DFT results

crystal	system	method	remark	result
amorphous InGaZnO4	In atom (with a share of the trapped electrons; neighbours O at 2.17, 2.22 and 2.23 Å; nearest metal Zn at 2.58 Å; 1.42 Å from the defect) at an O vacancy holding one H (charge -1; as H on metal; the missing O was bonded to 1 In and 3 Zn; nearest metals In at 1.4 Å, Zn at 2.2 Å, Zn at 2.4 Å, Zn at 3.0 Å and In at 3.2 Å)	r2SCAN	a learned potential made the glass; metals trap two of the electrons, and in HSE06 such forms are almost never as stable as charge +1; includes a lasting rearrangement of the glass	s-electron gain inside the atomic sphere vs. the same atom with no defect 0.23
second transition state in the aqueous cleavage of the Zn-O bond of Zn(OH)(H2O)2-OZn(OH)(H2O)2 (a cluster model of an oxide of In, Ga, Zn or Sn, such as IGZO or ITO) by two HF	3 further explicit waters, etchant at 1 mol/L, its parts already together, a path on which the metal first binds the new group; at this point: H transfer	B3LYP-D4/C-PCM	-	d(Zn–O) for the bond to the leaving group 1.999 Å; magnitude of the unstable-mode frequency 507 cm⁻¹